{"formula": "triclinic RbCoRuF6", "sg": "P-1", "xc": "HSE", "maximum magnitude of the atomic-sphere moment μ(Co) [Bohr magnetons]": 2.63, "maximum magnitude of the atomic-sphere moment μ(Ru) [Bohr magnetons]": 0.65}
{"formula": "ZnNiVO4", "sg": "Imma", "xc": "HSE", "maximum magnitude of the atomic-sphere moment μ(Ni) [Bohr magnetons]": 1.69, "maximum magnitude of the atomic-sphere moment μ(V) [Bohr magnetons]": 0.82}
{"formula": "monoclinic BaCuAs2O7", "sg": "P21/c", "xc": "HSE", "maximum magnitude of the atomic-sphere moment μ(Cu) [Bohr magnetons]": 0.77}
{"formula": "Zn2MnO3", "sg": "Cc", "xc": "HSE", "maximum magnitude of the atomic-sphere moment μ(Mn) [Bohr magnetons]": 4.03}
{"formula": "cubic Tl4Mg3MnF12", "sg": "Im-3m", "xc": "HSE", "maximum magnitude of the atomic-sphere moment μ(Mn) [Bohr magnetons]": 4.30}
{"formula": "C3H7CoNO7", "sg": "P212121", "xc": "HSE", "maximum magnitude of the atomic-sphere moment μ(Co) [Bohr magnetons]": 2.64}
{"formula": "orthorhombic MnSn2SbO8", "sg": "Cmmm", "xc": "HSE", "maximum magnitude of the atomic-sphere moment μ(Mn) [Bohr magnetons]": 3.36}
{"formula": "monoclinic CeEu2TaO6", "sg": "P21/c", "xc": "HSE", "maximum magnitude of the atomic-sphere moment μ(Eu) [Bohr magnetons]": 6.74, "maximum magnitude of the atomic-sphere moment μ(Ce) [Bohr magnetons]": 0.94}
{"formula": "Sr7Mn4O12", "sg": "P21/c", "xc": "HSE", "maximum magnitude of the atomic-sphere moment μ(Mn) [Bohr magnetons]": 3.53}
{"formula": "Cs2TlCoF6", "sg": "Immm", "xc": "HSE", "maximum magnitude of the atomic-sphere moment μ(Co) [Bohr magnetons]": 3.20, "maximum magnitude of the atomic-sphere moment μ(F) [Bohr magnetons]": 0.10}
{"formula": "Fe2Mo3O12", "sg": "P-1", "xc": "HSE", "maximum magnitude of the atomic-sphere moment μ(Fe) [Bohr magnetons]": 4.02, "maximum magnitude of the atomic-sphere moment μ(O) [Bohr magnetons]": 0.12, "observed": "Fe2Mo3O12 (monoclinic, P21/c): ordered moment = 4.34 μB (for Fe, 2 K, average over the Fe sites, powder neutron diffraction)"}
{"formula": "Ni-struvite (NH4NiPO4·6H2O)", "xc": "HSE", "maximum magnitude of the atomic-sphere moment μ(Ni) [Bohr magnetons]": 1.75}
{"formula": "triclinic CaFeP2O7", "sg": "P-1", "xc": "HSE", "maximum magnitude of the atomic-sphere moment μ(Fe) [Bohr magnetons]": 3.42}
{"formula": "Cs2UBr6Cl", "sg": "R-3", "xc": "HSE", "maximum magnitude of the atomic-sphere moment μ(U) [Bohr magnetons]": 1.19}
{"formula": "Rb3Ni2PaO6", "sg": "C2/m", "xc": "HSE", "maximum magnitude of the atomic-sphere moment μ(Ni) [Bohr magnetons]": 1.72}
{"formula": "monoclinic MgFe3(P2O7)2", "sg": "P21/c", "xc": "HSE", "maximum magnitude of the atomic-sphere moment μ(Fe) [Bohr magnetons]": 3.44}